Computed values

(21̄1) Sr₄Hf₃Si(BO₃)₈ surface in P1̄ by band alignment in G0W0 (on r2SCAN's bands) (remark: about 0.7 eV less on a face of like energy) -> ionisation potential of the most stable crystal face from one-shot GW 9.53 eV, depth of the G0W0 conduction band minimum below the vacuum level at the most stable surface 1.19 eV